Simulation summary

[r2SCAN meta-GGA] amorphous InGaZnO4 of low density (5.24 g/cm³), In atom (bonded to 5 O at 2.05 to 2.22 Å), defect-free, quenched sample 1 (remark: such values missed their lab check, which had only other elements; a learned potential made the glass): ¹¹⁵In quadrupolar coupling constant C_Q = -170 MHz, quadrupolar asymmetry = 0.53